Simulation summary

Formula	System	Functional	Remark	Result
adsorbate-free (111) surface of CoSi<sub>2</sub> with Si/Co/Si as its top three atomic layers	Sn atom (bonded to 2 Cl, and to Si of the surface) of intact adsorbed SnCl4, surface concentration Γ = 0.91 nm⁻²	RPBE ΔSCF on r2SCAN+rVV10 geometries	not checked against measurements; partly dissociated, with a bond stretched by over 18%; at best metastable, as a reacted form is lower	work-function-corrected Sn 3d5/2 binding energy shift vs. Sn with 4 bonded Cl neighbours in SnCl<sub>4</sub> vapour (Φ of the adsorbate-free surface added) -3.50 eV
fluorine-passivated Si(100)-2×1 surface with a single F on every dimer atom	Sn atom (in C6H18N3Sn; bonded to 3 N, and to F of the surface) of reacted Sn(NMe2)4 (split into C6H18FN3Sn (with F from the slab, with no bond to the surface) and C2H6N (on Si)), surface concentration Γ = 0.85 nm⁻²	HSE06 ΔSCF on r2SCAN+rVV10 geometries	not checked against measurements; other products may be lower	ΔBE of Sn 3d5/2 vs. 4-fold N-coordinated Sn in gas-phase Sn(N(CH3)2)4 1.11 eV